an O dangling bond (backed by one Si) with Cl in place of the O near the interface of SiO2 on Si(001) (model 2) (3.8 Å into the amorphous SiO2 from interface 2) was studied in hybrid DFT (HSE06) (remark: one site in one model; shallow levels aren't counted), where its stable charge q for E_V ≤ E_F ≤ E_C of Si equals 0.00 e.
Within hybrid DFT (HSE06), a regular Si atom (as a self-trapping site) near the interface of HfO2/SiO2 on Si(001) (within the amorphous SiO2 layer, 2.4 Å from its boundary with the upper (001) face of Si (interface 1), bonded neighbors of the site: 4 O) (remark: one site in one model; shallow levels aren't counted) is found to have a stable charge q for E_V ≤ E_F ≤ E_C of Si of 0.00 e.
a Si dangling bond with N, N, O back bonds plus an extra CH3, near the interface of Si4O5N2 and Si(001) (at a depth of 1.9 Å in amorphous Si4O5N2 from interface 1) was studied in HISS (remark: one site in one model; shallow levels aren't counted; a lower structure may be missing), where its stable charge q for E_V ≤ E_F ≤ E_C of Si equals 0.00 e.
Within HISS, a Si dangling bond (backed by two N and one O) with As in place of the Si near the interface of Si2N2O on Si(001) (3.4 Å into the amorphous Si2N2O from interface 2) (remark: one site in one model; shallow levels aren't counted) is found to have a stable charge q for E_V ≤ E_F ≤ E_C of Si of 0.00 e.